Computed values

Task: estimate the PET-MAD-S 1.6 (machine-learned potential) result for Ti (P6/mmm) (+0.75% shear strain between [11-20] and [0001]).
Answer: energy relative to the unstrained cell 0.193 meV/atom and shear stress 0.422 GPa

Q: What does DFT-r2SCAN give for L12 MgAg3 (Pm-3m) (-2.4% biaxial strain in the (001) plane) (remark: doubtful)?
A: The energy relative to the unstrained cell is 4.238 meV/atom.

Q: What does Stillinger-Weber (force field) give for wurtzite GaN (#186) (-2.25% biaxial strain in (0001), no Poisson relaxation)?
A: The energy relative to the unstrained cell is 18.41 meV/atom and the mean in-plane stress, positive in tension is -11.93 GPa.

Task: estimate the rSCAN result for alpha-GeTe (#160) (+2% biaxial strain in (0001), no Poisson relaxation).
Answer: energy relative to the unstrained cell 7.454 meV/atom and mean in-plane stress, positive in tension 2.048 GPa

Task: estimate the vdW-DF-cx result for rhombohedral Br1 K1 O3 (#160) (biaxially strained by +3.6% in the (0001) plane).
Answer: energy relative to the unstrained cell 6.001 meV/atom and mean in-plane stress, positive in tension 1.511 GPa

Q: What does DFT-PBEsol give for tetragonal Si5 Sn1 (#119) (+3% biaxial strain in (001), no Poisson relaxation)?
A: The energy relative to the unstrained cell is 21.70 meV/atom and the mean in-plane stress, positive in tension is 4.965 GPa.

Task: estimate the PET-OMAD-S (machine-learned potential) result for PtS (P42/mmc) (-1.5% uniaxial strain along [001]).
Answer: energy relative to the unstrained cell 1.932 meV/atom and uniaxial stress, positive in tension -2.341 GPa

Task: estimate the CHGNet 0.3.0 (machine-learned potential) result for Ti2AlC MAX phase (P63/mmc) (-1.5% biaxial strain in the (0001) plane).
Answer: energy relative to the unstrained cell 4.570 meV/atom and mean in-plane stress, positive in tension -3.455 GPa

Q: What does GFN1-xTB (tight binding) give for rocksalt PbTe (#225) (biaxially strained by +1% in the (001) plane)?
A: The energy relative to the unstrained cell is 5.650 meV/atom and the mean in-plane stress, positive in tension is 2.892 GPa.

Task: estimate the DFT-PBEsol result for tetragonal Al1 As1 B2 P2 (#119) (uniaxial strain ∥ [001]: +1%).
Answer: energy relative to the unstrained cell 0.969 meV/atom and uniaxial stress, positive in tension 2.110 GPa

Q: What does PET-OMat-S (machine-learned potential) give for cubic O1 Zn1 (#216) (biaxially strained by +2% in the (111) plane)?
A: The energy relative to the unstrained cell is 7.149 meV/atom and the mean in-plane stress, positive in tension is 4.541 GPa.

Q: What does DFT-PBEsol give for cubic ZnSe (biaxially strained by +1.6% in the (001) plane)?
A: The energy relative to the unstrained cell is 2.559 meV/atom and the mean in-plane stress, positive in tension is 1.196 GPa.

Task: estimate the PET-OMat-S (machine-learned potential) result for CaF2 (Fm-3m) (-0.5% biaxial strain in the (001) plane).
Answer: energy relative to the unstrained cell 0.385 meV/atom and mean in-plane stress, positive in tension -0.889 GPa

Task: estimate the DFT-PBE result for GaBP2 (R3m) (+4.5% uniaxial strain along [11-20], other dimensions held).
Answer: energy relative to the unstrained cell 18.37 meV/atom and uniaxial stress, positive in tension 7.609 GPa

Q: What does DFT-r2SCAN give for anti-La2O3-type Mg3Sb2 (biaxially strained by -3% in the (0001) plane)?
A: The energy relative to the unstrained cell is 17.73 meV/atom and the mean in-plane stress, positive in tension is -3.794 GPa.

Task: estimate the DFT-r2SCAN result for trigonal ordered In0.5Al0.5N (#156) (+1.6% biaxial strain in (0001), no Poisson relaxation).
Answer: energy relative to the unstrained cell 7.583 meV/atom and mean in-plane stress, positive in tension 5.795 GPa

Q: What does CHGNet 0.3.0 (machine-learned potential) give for MAX-phase Ti2AlN (+1% biaxial strain in (0001), no Poisson relaxation)?
A: The energy relative to the unstrained cell is 2.134 meV/atom and the mean in-plane stress, positive in tension is 2.551 GPa.

Task: estimate the PET-OMAD-S+D3(BJ) (machine-learned potential) result for beta-cristobalite SiO2 (I-42d) (+1% biaxial strain in the (001) plane).
Answer: energy relative to the unstrained cell 0.324 meV/atom and mean in-plane stress, positive in tension 0.351 GPa

Task: estimate the DFT (LDA) result for hexagonal C1 Si1 (#187) (biaxially strained by -1.5% in the (0001) plane).
Answer: energy relative to the unstrained cell 14.45 meV/atom and mean in-plane stress, positive in tension -11.99 GPa

Task: estimate the CHGNet 0.3.0+D3(BJ) (machine-learned potential) result for BeTe (F-43m) (+0.5% uniaxial strain along [111]).
Answer: energy relative to the unstrained cell 0.234 meV/atom and uniaxial stress, positive in tension 0.639 GPa

Q: What does rigid-ion Morse (force field) give for cuprite (Cu2O) (biaxially strained by +1% in the (001) plane)?
A: The energy relative to the unstrained cell is -0.211 meV/atom and the mean in-plane stress, positive in tension is -0.266 GPa.

Task: estimate the PBE+D3(BJ) result for rocksalt NaCl (#225) (uniaxial strain ∥ [110]: +0.8%).
Answer: energy relative to the unstrained cell 0.162 meV/atom and uniaxial stress, positive in tension 0.291 GPa

Task: estimate the PBE+D3 result for rocksalt NaF (#225) (uniaxial strain ∥ [111]: -1%).
Answer: energy relative to the unstrained cell 0.232 meV/atom and uniaxial stress, positive in tension -0.574 GPa

Task: estimate the PET-OMat-S (machine-learned potential) result for zinc-blende BP (F-43m) (+1.2% biaxial strain in the (001) plane).
Answer: energy relative to the unstrained cell 3.517 meV/atom and mean in-plane stress, positive in tension 3.999 GPa

Task: estimate the DFT (LDA) result for Na2Te (Fm-3m) (-3% uniaxial strain along [001]).
Answer: energy relative to the unstrained cell 2.522 meV/atom and uniaxial stress, positive in tension -0.872 GPa

Q: What does DFT-r2SCAN give for ZrSiC2 (P3m1) (-1.2% uniaxial strain along [11-20])?
A: The energy relative to the unstrained cell is 1.296 meV/atom and the uniaxial stress, positive in tension is -2.585 GPa.

Task: estimate the DFT-PBEsol result for PbFCl-type LaSF (biaxially strained by -1.5% in the (001) plane).
Answer: energy relative to the unstrained cell 4.491 meV/atom and mean in-plane stress, positive in tension -2.503 GPa

Q: What does PBE+D3(BJ) give for Al2PSb (P-4m2) (-2% uniaxial strain along [100])?
A: The energy relative to the unstrained cell is 3.154 meV/atom and the uniaxial stress, positive in tension is -2.089 GPa.

Task: estimate the MACE-MPA-0 (machine-learned potential) result for rutile SnO2 (P42/mnm) (-1% biaxial strain in the (001) plane).
Answer: energy relative to the unstrained cell 2.081 meV/atom and mean in-plane stress, positive in tension -2.698 GPa

Task: estimate the PET-OMAD-S (machine-learned potential) result for CsCl-type MgPd (Pm-3m) (+1% biaxial strain in the (001) plane).
Answer: energy relative to the unstrained cell -0.135 meV/atom and mean in-plane stress, positive in tension -0.043 GPa

Task: estimate the PBE+D3(BJ) result for B2NAs (P-4m2) (+2% biaxial strain in the (100) plane).
Answer: energy relative to the unstrained cell 11.51 meV/atom and mean in-plane stress, positive in tension 9.636 GPa

Q: What does PET-OMAD-S (machine-learned potential) give for AlB2-type HfB2 (#191) (uniaxial strain ∥ [0001]: -1.6%)?
A: The energy relative to the unstrained cell is 2.556 meV/atom and the uniaxial stress, positive in tension is -5.223 GPa.